Computed values

Ga4P2AsSb [Cm] by DFT (PBEsol) -> cell volume per atom 22.6 Å³ per atom
trigonal Mg3Zn2CdO6 [#157], point defect Cu_{Zn}, 1/6 substitution by DFT (r2SCAN) -> ΔE_sub 2.74 eV
tetragonal ordered Hf0.5Zr0.5N (001) surface [#141], 6.8 Å thin film by DFT (PBEsol) -> density of states N(E) averaged over approximately EF ± 0.2 eV 0.365 states/eV per atom
cubic NaCu3TiSe4 [#215] by DFT (PBE) -> cell volume per atom 23.0 Å³ per atom